Computed values

At the HISS level, In<sub>2</sub>Ga<sub>2</sub>AsSb<sub>3</sub> in Pm, #6 shows a reciprocal of the direction-averaged inverse hole effective mass of 0.091 mₑ.